PBEsol gives aluminum phosphide (Al2P3) (#12) a formation enthalpy of 0.05 eV atom⁻¹.